Calculated properties

According to DFT-r2SCAN, gold dissolved at low concentration in post-perovskite calcium iridate (remark: it replaces Ir; with a chemical potential of -0.12 eV for the replaced atom) has an E_sol relative to the pure solute element of 2.83 eV.

At the DFT-r2SCAN level, a dilute Sn solute in In [I4/mmm] (remark: it replaces In) shows an E_sol relative to the pure solute element of 0.24 eV, a dissolution enthalpy under solute-saturated conditions of 0.24 eV, a relaxation volume ΔV_rel of 2.8 Å³ per solute atom and an E_bind of the solute with its most strongly bound neighboring vacancy of 0.00 eV.

At the DFT-r2SCAN level, molybdenum dissolved at low concentration in orthorhombic perovskite calcium ruthenium trioxide (remark: it replaces Ru; with a chemical potential of -1.4 eV for the replaced atom) shows an E_sol relative to the pure solute element of -4.83 eV.

At the DFT-r2SCAN level, a dilute Si solute in LaB2C2 [P4/mbm] (remark: it replaces B; with a chemical potential of -0.83 eV for the replaced atom) shows an E_sol relative to the pure solute element of 1.11 eV.

According to DFT-r2SCAN, aluminum dissolved at low concentration in V3B2 [P4/mbm] (remark: it replaces V; with a chemical potential of -0.31 eV for the replaced atom) has an E_sol relative to the pure solute element of 0.24 eV.

According to DFT-r2SCAN, manganese dissolved at low concentration in Fe2P-type palladium silicide (remark: it replaces Pd; with a chemical potential of -1.02 eV for the replaced atom) has an E_sol relative to the pure solute element of -0.52 eV.

At the DFT-r2SCAN level, zinc dissolved at low concentration in Mn3IrGe [P2_13] (remark: it replaces Mn; with a chemical potential of -0.2 eV for the replaced atom) shows an E_sol relative to the pure solute element of 0.00 eV.

According to DFT-r2SCAN, barium dissolved at low concentration in Yb3Pd [Pnma] (remark: it replaces Yb; with a chemical potential of -0.05 eV for the replaced atom) has an E_sol relative to the pure solute element of 0.67 eV.

At the DFT-r2SCAN level, sulfur dissolved at low concentration in Y5Sn3 [P6_3/mcm] (remark: it replaces Sn; with a chemical potential of -2.31 eV for the replaced atom) shows an E_sol relative to the pure solute element of -3.15 eV.

According to DFT-r2SCAN, a dilute substitutional boron impurity at the silicon site in G-phase Ti6Ni16Si7 (remark: with a chemical potential of -1.51 eV for the replaced atom) has an E_sol relative to the pure solute element of -0.43 eV.

At the DFT-r2SCAN level, tungsten dissolved at low concentration in inverse Heusler Fe2CoGe (remark: it replaces Ge; with a chemical potential of -0.03 eV for the replaced atom) shows an E_sol relative to the pure solute element of 0.64 eV.

According to DFT-r2SCAN, gold dissolved at low concentration in Chevrel-phase SrMo6S8 (remark: it replaces S; with a chemical potential of -1.55 eV for the replaced atom) has an E_sol relative to the pure solute element of 0.99 eV.

According to r2SCAN+rVV10, a dilute Sb solute in Cu2GeTe3 [Imm2] (remark: it replaces Te; with a chemical potential of -0.14 eV for the replaced atom) has an E_sol relative to the pure solute element of 0.11 eV.

At the DFT-r2SCAN level, a dilute substitutional oxygen impurity at the nitrogen site in W2N (ditungsten nitride) [P6_3/mmc] (remark: with a chemical potential of -0.96 eV for the replaced atom) shows an E_sol relative to the pure solute element of -1.59 eV.

According to DFT-r2SCAN, magnesium dissolved at low concentration in DyTiGe [P4/nmm] (remark: it replaces Ti; with a chemical potential of -0.29 eV for the replaced atom) has an E_sol relative to the pure solute element of 0.61 eV.

At the DFT-r2SCAN level, a dilute Bi solute in Cu3Sn [P63/mmc] (remark: it replaces Sn; with a chemical potential of 0.0 eV for the replaced atom) shows an E_sol relative to the pure solute element of 0.86 eV.

At the DFT-r2SCAN level, aluminum dissolved at low concentration in YB4 (yttrium tetraboride) [P4/mbm] (remark: it replaces Y; with a chemical potential of -3.23 eV for the replaced atom) shows an E_sol relative to the pure solute element of 1.74 eV.

According to DFT-r2SCAN, phosphorus dissolved at low concentration in Ir3Si [I4/mcm] (remark: it replaces Si; with a chemical potential of -1.7 eV for the replaced atom) has an E_sol relative to the pure solute element of -0.89 eV.

According to DFT-r2SCAN, silicon dissolved at low concentration in LaNi2Al3 [Cmcm] (remark: it replaces Al; with a chemical potential of -0.96 eV for the replaced atom) has an E_sol relative to the pure solute element of -1.24 eV.

According to DFT-r2SCAN, aluminum dissolved at low concentration in Mo3Pd2N [P4_132] (remark: it replaces Pd; with a chemical potential of -0.17 eV for the replaced atom) has an E_sol relative to the pure solute element of -1.62 eV.

At the DFT-r2SCAN level, barium dissolved at low concentration in SrNi2P2 [I4/mmm] (remark: it replaces Sr; with a chemical potential of -2.15 eV for the replaced atom) shows an E_sol relative to the pure solute element of -2.04 eV.

At the DFT-r2SCAN level, tellurium dissolved at low concentration in TmMn12 [I-4m2] (remark: it replaces Mn; with a chemical potential of 0.0 eV for the replaced atom) shows an E_sol relative to the pure solute element of 0.26 eV.

At the DFT-r2SCAN level, a dilute Si solute in L12 Fe3Ga [Pm-3m] (remark: it replaces Ga; with a chemical potential of -0.46 eV for the replaced atom) shows an E_sol relative to the pure solute element of -0.84 eV.

At the DFT-r2SCAN level, germanium dissolved at low concentration in RuIr3O8 [Immm] (remark: it replaces Ru; with a chemical potential of -1.47 eV for the replaced atom) shows an E_sol relative to the pure solute element of -2.86 eV.

According to DFT-r2SCAN, gallium dissolved at low concentration in Mo2N (dimolybdenum nitride) [I4_1/amd] (remark: it replaces Mo; with a chemical potential of 0.0 eV for the replaced atom) has an E_sol relative to the pure solute element of 0.76 eV.

At the DFT-r2SCAN level, manganese dissolved at low concentration in Pt5Se4 [P2_1/c] (remark: it replaces Pt; with a chemical potential of -0.21 eV for the replaced atom) shows an E_sol relative to the pure solute element of -0.66 eV.

At the DFT-r2SCAN level, calcium dissolved at low concentration in L12 Ni3Ge (remark: it replaces Ge; with a chemical potential of -0.98 eV for the replaced atom) shows an E_sol relative to the pure solute element of 1.42 eV.

At the DFT-r2SCAN level, a dilute Mn solute in α-Sn [Fd-3m] (remark: it replaces Sn) shows an E_sol relative to the pure solute element of 1.19 eV, a dissolution enthalpy under solute-saturated conditions of 1.29 eV, a relaxation volume ΔV_rel of -9.8 Å³ per solute atom and a magnetic moment of the solute atom of 4.1 Bohr magnetons.

According to DFT-r2SCAN, molybdenum dissolved at low concentration in ThRu2Si2 [I4/mmm] (remark: it replaces Ru; with a chemical potential of -1.35 eV for the replaced atom) has an E_sol relative to the pure solute element of 0.43 eV.

According to DFT-r2SCAN, magnesium dissolved at low concentration in η2-CuAl [C2/m] (remark: it replaces Al; with a chemical potential of -0.26 eV for the replaced atom) has an E_sol relative to the pure solute element of -0.07 eV.

According to r2SCAN+rVV10, copper dissolved at low concentration in mitrofanovite Pt3Te4 (remark: it replaces Pt; with a chemical potential of -0.25 eV for the replaced atom) has an E_sol relative to the pure solute element of 0.83 eV.

At the DFT-r2SCAN level, tellurium dissolved at low concentration in CrB-type nickel monoboride (remark: it replaces B; with a chemical potential of 0.0 eV for the replaced atom) shows an E_sol relative to the pure solute element of 7.25 eV.